Computed values

[RPBE] LiNbO₃ (lithium niobate) in P4/mbm: E − E(R3c) = 104.5 meV atom⁻¹